compound & symmetry & case & theory & remark & volume [Å³/atom] \\
\hline
ZrGeSi & P2 & at 8 GPa & DFT (PBE) & - & 16 \\
Co2Fe3Ti & Cmmm, no. 65 & (010) biaxial strain, ε = -3% & DFT (PBE) & doubtful & 12 \\